{"compound": "Ga4Se3S", "space_group": "P3m1", "system": "Hg_Ga center (site 2 of 4), 1 in 16", "method": "LDA", "remark": "doubtful: it includes the strain energy of another functional's geometry", "substitution energy [eV]": 1.25}
{"compound": "AlBN2", "space_group": "P-4m2", "system": "Pb_Al center, 1 in 8", "method": "LAK", "remark": "doubtful: it includes the strain energy of another functional's geometry", "substitution energy [eV]": 9.63}
{"compound": "GeBi2Te4", "space_group": "R-3m", "system": "Ga_Ge center, 1 in 4", "method": "rev-vdW-DF2", "substitution energy [eV]": -0.07}
{"compound": "HfZrTi4N6", "space_group": "Pm", "method": "MACE-MPA-0 (machine-learned potential)", "bulk modulus [GPa]": 252}
{"compound": "SnSiGe2(11-20) slab", "space_group": "R3m", "system": "6.2 Å film, hydrogen-capped", "method": "r²SCAN", "electron affinity [eV]": 3.25}
{"compound": "In2Ga4As3N3", "space_group": "Cm", "method": "PBE+D3", "volume [Å³ per atom]": 18.4}
{"compound": "Al2Pd3", "space_group": "I4/mmm", "method": "MEAM (force field)", "remark": "doubtful: it relaxed to a cell whose proportions differ from the given one's by over 8%", "volume [Å³ per atom]": 13.4}
{"compound": "InI(001) slab", "space_group": "Cmcm", "system": "7.0 Å film", "method": "PET-OMat-S (machine-learned potential)", "surface energy [J/m²]": 0.12}